1. MnGe$_2$O$_6$ in P4$_2$/mnm: r2SCAN+U mean Bader charge (Mn) 2.08 e, mean Bader charge (Ge) 2.59 e, mean Bader charge (O) -1.21 e
2. Sr$_3$SbAs$_2$ in P$\bar{6}$2m: r2SCAN+rVV10 mean Bader charge (Sr) 1.41 e, mean Bader charge (Sb) -1.38 e, mean Bader charge (As) -1.42 e
3. C$_{16}$H$_{12}$F$_4$N$_2$O$_3$S in P$\bar{1}$: r2SCAN+rVV10 mean Bader charge (C) 0.39 e, mean Bader charge (H) 0.20 e, mean Bader charge (O) -1.21 e, mean Bader charge (N) -1.27 e, mean Bader charge (S) 0.30 e, mean Bader charge (F) -0.68 e
4. C13H15NO4 in P-1: r2SCAN+rVV10 mean Bader charge (C) 0.31 e, mean Bader charge (H) 0.06 e, mean Bader charge (O) -1.07 e, mean Bader charge (N) -0.66 e
5. Ba$_2$PtZn$_3$ in Fmmm: r2SCAN meta-GGA mean Bader charge (Ba) 1.21 e, mean Bader charge (Pt) -1.38 e, mean Bader charge (Zn) -0.34 e
6. Co$_2$NiPt in I$\bar{4}$m2: r2SCAN meta-GGA mean Bader charge (Co) 0.37 e, mean Bader charge (Ni) 0.11 e, mean Bader charge (Pt) -0.85 e
7. V3S5 in P-1: r2SCAN meta-GGA mean Bader charge (V) 1.54 e, mean Bader charge (S) -0.93 e
8. La$_5$Ir$_{19}$P$_{12}$ in P$\bar{6}$2m: r2SCAN meta-GGA mean Bader charge (La) 1.58 e, mean Bader charge (Ir) -0.37 e, mean Bader charge (P) -0.07 e
9. YAgW$_2$O$_8$ in P2/c: r2SCAN meta-GGA mean Bader charge (Ag) 0.79 e, mean Bader charge (Y) 2.34 e, mean Bader charge (W) 3.07 e, mean Bader charge (O) -1.16 e
10. Ba$_2$HfVO$_6$ in I4/mmm: r2SCAN+U mean Bader charge (Ba) 1.57 e, mean Bader charge (Hf) 2.64 e, mean Bader charge (V) 2.23 e, mean Bader charge (O) -1.34 e
11. BaFe$_2$AsN$_2$ in P2$_1$/m: r2SCAN meta-GGA mean Bader charge (Ba) 1.52 e, mean Bader charge (Fe) 0.82 e, mean Bader charge (As) -0.72 e, mean Bader charge (N) -1.21 e
12. Ti$_2$Mo in I4/mmm: r2SCAN meta-GGA mean Bader charge (Ti) 0.84 e, mean Bader charge (Mo) -1.69 e
13. AgMnO$_3$ in Cmmm: r2SCAN+U mean Bader charge (Ag) 0.98 e, mean Bader charge (Mn) 2.00 e, mean Bader charge (O) -0.99 e
14. C$_{12}$H$_{12}$N$_2$O$_4$S$_2$ in C2/c: r2SCAN+rVV10 mean Bader charge (C) 0.43 e, mean Bader charge (H) 0.16 e, mean Bader charge (O) -1.18 e, mean Bader charge (N) -1.30 e, mean Bader charge (S) 0.15 e
15. Y$_5$Ga$_2$Ge in I4/mcm: r2SCAN meta-GGA mean Bader charge (Y) 1.36 e, mean Bader charge (Ga) -2.10 e, mean Bader charge (Ge) -2.43 e
16. MnIrGa in P$\bar{6}$2m: r2SCAN meta-GGA mean Bader charge (Mn) 0.86 e, mean Bader charge (Ir) -1.30 e, mean Bader charge (Ga) 0.45 e
17. PbReO4F in C2/m: r2SCAN+rVV10 mean Bader charge (Pb) 1.60 e, mean Bader charge (Re) 2.94 e, mean Bader charge (O) -0.94 e, mean Bader charge (F) -0.76 e
18. BaSr4Au2O8 in I4/mmm: r2SCAN meta-GGA mean Bader charge (Ba) 1.56 e, mean Bader charge (Sr) 1.59 e, mean Bader charge (Au) 0.97 e, mean Bader charge (O) -1.23 e
19. Cu$_2$GaSe$_3$ in Cc: r2SCAN meta-GGA mean Bader charge (Cu) 0.47 e, mean Bader charge (Ga) 1.04 e, mean Bader charge (Se) -0.66 e
20. sulvanite Cu$_3$NbTe$_4$ in P$\bar{4}$3m: r2SCAN+rVV10 mean Bader charge (Cu) 0.13 e, mean Bader charge (Nb) 1.28 e, mean Bader charge (Te) -0.42 e
21. SrAgIn$_4$ in Cmcm: r2SCAN meta-GGA mean Bader charge (Sr) 1.35 e, mean Bader charge (Ag) -0.68 e, mean Bader charge (In) -0.17 e
22. Ta$_3$NbIn$_2$C$_2$ in P3m1: r2SCAN meta-GGA mean Bader charge (Ta) 1.27 e, mean Bader charge (Nb) 1.19 e, mean Bader charge (In) -0.50 e, mean Bader charge (C) -2.00 e
23. PdAu$_8$Al$_2$ in C2/m: r2SCAN meta-GGA mean Bader charge (Pd) 0.03 e, mean Bader charge (Au) -0.49 e, mean Bader charge (Al) 1.95 e
24. YFe$_5$Al$_7$ in Imm2: r2SCAN meta-GGA mean Bader charge (Y) 1.57 e, mean Bader charge (Fe) -1.35 e, mean Bader charge (Al) 0.74 e